Calculated properties

Task: estimate the r²SCAN result for a Ga atom (bonded to 4 O; 3.63 Å from the defect) at an O vacancy holding one H (charge -1; as H on metal; the missing O was bonded to 2 In and 1 Ga; nearest metals In at 1.9 Å, In at 1.9 Å, Ga at 1.9 Å, In at 3.3 Å and Ga at 3.5 Å) in amorphous In-Ga oxide (In:Ga = 1:2) (remark: not checked against measurements; a learned potential made the glass; metals trap two of the electrons, and in HSE06 such forms are almost never as stable as charge +1; without the cell's charged background, about 0.2 eV higher per unit of positive charge; with the core hole its sign may differ).
Answer: initial-state Ga 1s binding-energy shift (relative to its element's mean in the defect-free film) -0.03 eV and initial-state Ga 1s binding-energy shift (relative to the same atom without the defect) -0.14 eV

Task: estimate the r²SCAN result for a Ga atom (neighbours O at 1.89, 1.94, 1.94 and 1.97 Å; H at 1.65 Å; nearest metal Ga at 2.79 Å; 1.65 Å from the defect) at interstitial H (charge -1; as H on metal; nearest metals Ga at 1.7 Å, Ga at 1.8 Å, Ga at 2.6 Å, Ga at 2.9 Å and Ga at 3.2 Å) in Ga2O3 with an amorphous structure (remark: not checked against measurements; a learned potential made the glass; usually not the lowest form at this charge; without the cell's charged background, about 0.2 eV higher per unit of positive charge; with the core hole its sign may differ).
Answer: initial-state Ga 1s binding-energy shift (relative to its element's mean in the defect-free film) -0.15 eV and initial-state Ga 1s binding-energy shift (relative to the same atom without the defect) -0.66 eV

Task: estimate the r²SCAN result for a Ga atom (bonded to 5 O; 3.18 Å from the defect) at an O vacancy (charge 0; the missing O was bonded to 2 Ga and 1 Zn; nearest metals Ga at 1.4 Å, Ga at 1.6 Å, Zn at 2.3 Å, Ga at 2.8 Å and Ga at 3.2 Å) in amorphous gallium zinc oxide with an atomic Ga:Zn ratio of 5:1 (remark: not checked against measurements; a learned potential made the glass; with the core hole its sign may differ).
Answer: initial-state Ga 1s binding-energy shift (relative to its element's mean in the defect-free film) -0.36 eV and initial-state Ga 1s binding-energy shift (relative to the same atom without the defect) -0.06 eV

Task: estimate the r²SCAN result for a Ga atom (neighbours O at 1.81, 1.84, 1.87 and 1.89 Å; nearest metal Ga at 2.92 Å; 2.33 Å from the defect) at an O vacancy (charge +2; the missing O was bonded to 1 In, 2 Ga and 1 Zn; nearest metals Zn at 2.2 Å, Ga at 2.3 Å, Ga at 2.3 Å, In at 2.5 Å and Ga at 3.3 Å) in amorphous indium gallium zinc oxide with an atomic ratio of In:Ga:Zn = 2:3:1 (remark: not checked against measurements; a learned potential made the glass; includes a lasting rearrangement of the glass; without the cell's charged background, about 0.2 eV higher per unit of positive charge; with the core hole its sign may differ).
Answer: initial-state Ga 1s binding-energy shift (relative to its element's mean in the defect-free film) 0.74 eV and initial-state Ga 1s binding-energy shift (relative to the same atom without the defect) 0.50 eV